rhombohedral AsGaInP (space group R3m, no. 160) (temperature: 600, bands: hse06, carriers: holes, doping: 19) was studied in perturbation theory (r2SCAN), where its clamped-ion permittivity ε<sub>∞</sub> used for AMSET transport calculations equals 11.2.

Rb2Mn3O4 (space group Ibam) (temperature: 300) was studied in HSE06, where its proportion of heat-carrying phonon scattering due to 4-phonon interactions at room temperature (Peierls-Boltzmann equation, HSE06 hybrid functional) equals 17.3 % and its phonon mean free path at which the normalized cumulative κ<sub>L</sub> reaches 0.5 (BTE with HSE06, T = 300 K) equals 2.7 nm.